Calculated properties

According to r2SCAN+rVV10, the band of the antisymmetric Si-O stretch of OH bonded to Si (mixed with the bend of OH bonded to Si; 2 modes per cell) at the reacting site before the step O-H* + HfCl4 → O-HfCl3* + HCl on α-quartz SiO2(0001) slab with geminal silanols at 9.7 per nm² (1.4 nm² cell) (remark: such values missed their lab check in r2SCAN+rVV10) has a harmonic wavenumber (intensity-weighted mean) of 960 cm-1 and a harmonic wavenumber with D in place of H of 967 cm-1.